Computed values

crystal	symmetry	functional	formation energy [eV per atom]	experimental value
pyrite-type stannic oxide	Pa-3	r²SCAN	-1.77	SnO2 (tetragonal, P42/mnm): formation enthalpy = -580.7 kJ/mol (298 K)
Sm$_2$Bi$_4$O$_9$	P2/m	r²SCAN	-2.09	-
K$_2$SrBr$_3$Cl	P-4	r²SCAN	-2.24	-
Ag2ZnBr4	Fd-3m	r2SCAN+rVV10	-0.66	-
Pr$_2$ThAl$_4$	Immm	r²SCAN	-0.45	-
Cs2KH3	P4/mmm	r2SCAN+rVV10	-0.27	-
dihafnium selenide	P6$_3$/mmc	r²SCAN	-0.93	-
BaSrAuGa	F-43m	r2SCAN+rVV10	-0.50	-
Re$_{47}$Pt	P-62m	r²SCAN	-0.01	-
Sr$_2$PCl	Fd-3m	r2SCAN+rVV10	-1.98	-
ThSiS	I4/mmm	r2SCAN+rVV10	-1.52	-
V4CuGe2As	I4/mcm	r²SCAN	-0.33	-